{"compound": "bare amorphous HfO2 substrate", "system": "reaction MoCl5 → MoCl4* + Cl* at a full inhibitor layer of aniline (bound by aniline → C6H6N* + H*; 1.7 per nm²), less one molecule per cell,, 1.19 nm² periodic slab model", "method": "r²SCAN+rVV10", "remark": "one patch of a glass that a learned potential made; the reference layer relaxed to a lower form", "Bader charge of the reacting O atom at the transition state [e]": -1.33, "Bader charge of the reacting Hf atom at the transition state [e]": 2.68, "Bader charge of the reacting Mo atom at the transition state [e]": 1.98, "Bader charge of the reacting Cl atom at the transition state [e]": -0.61}
{"compound": "amorphous Al2O3 with 7.2 OH per nm²", "system": "reaction Mo(CO)6 → Mo(CO)5* + CO at a full inhibitor layer of trichloro(propyl)silane (bound by Si(nPr)Cl3 + H* → SiC3H7Cl2* + HCl; 2.7 per nm²), 1.11 nm² cell", "method": "r²SCAN+rVV10", "remark": "one patch of a glass that a learned potential made; the slab has a lower form", "Bader charge of the reacting O atom at the transition state [e]": -1.42, "Bader charge of the reacting Mo atom at the transition state [e]": 1.47, "Bader charge of the reacting C atom at the transition state [e]": 1.11}
{"compound": "amorphous SiO2 surface bearing 4.1 OH groups per nm²", "system": "reaction O-[C3H9Si]* + AlEt3 → O-AlEt2* + [C3H9Si]Et (AlEt3 = triethylaluminium) at a full inhibitor layer of (dimethylamino)trimethylsilane (bound by SiMe3(NMe2) + H* → SiC3H9* + C2H7N; 2.8 per nm²), 1.45 nm² periodic slab model", "method": "r²SCAN+rVV10", "remark": "one patch of a glass that a learned potential made; the slab has a lower form", "Bader charge of the reacting O atom at the transition state [e]": -1.72, "Bader charge of the reacting Si atom at the transition state [e]": 2.85, "Bader charge of the reacting Al atom at the transition state [e]": 2.42, "Bader charge of the reacting C atom at the transition state [e]": -0.63}
{"compound": "amorphous WO3 with 4.1 OH per nm² (a model of tungsten's native oxide)", "system": "reaction [C5H13O2Si]* + Ru(tmm)(CO)3 → [C5H13O2Si]Ru(tmm)(CO)2* + CO (Ru(tmm)(CO)3 = tricarbonyl(trimethylenemethane)ruthenium) at a full inhibitor layer of trimethoxy(propyl)silane (bound by Si(nPr)(OMe)3 + H* → SiC5H13O2* + CH4O; 2.0 per nm²), less one molecule per cell,, 1.46 nm² cell", "method": "r²SCAN+rVV10", "remark": "an unconfirmed saddle; one patch of a glass that a learned potential made", "Bader charge of the reacting O atom at the transition state [e]": -1.41, "Bader charge of the reacting Ru atom at the transition state [e]": 0.89, "Bader charge of the reacting C atom at the transition state [e]": 1.15}